DFT results

We ran r²SCAN on a dilute Sr impurity in rhombohedral Zr3N (No. 167) and found that its enthalpy of dissolution per Sr atom is 2.85 eV, its solution enthalpy ΔH_sol of Sr at the solid solubility limit is 2.85 eV and its V(cell with one Sr solute) − V(pristine cell) is 9.2 Å3.

When a dilute Sr solute in HfTa5C5 (C2/m) is calculated with r²SCAN, the enthalpy of dissolution per Sr atom is 3.17 eV, the solution enthalpy ΔH_sol of Sr at the solid solubility limit is 3.17 eV and the V(cell with one Sr solute) − V(pristine cell) is 11.9 Å3.